First-principles data

Compound & Symmetry & Functional & Result \\
\hline
LaMg3Ag & Pnma & DFT (r2SCAN) & mean atoms-in-molecules (AIM) charge on La 1.00 e; mean atoms-in-molecules (AIM) charge on Mg 0.76 e; mean atoms-in-molecules (AIM) charge on Ag -3.28 e \\
Tl2CaPaS4 & P2/m & r2SCAN+rVV10 & mean atoms-in-molecules (AIM) charge on Tl 0.60 e; mean atoms-in-molecules (AIM) charge on Ca 1.51 e; mean atoms-in-molecules (AIM) charge on Pa 2.20 e; mean atoms-in-molecules (AIM) charge on S -1.23 e \\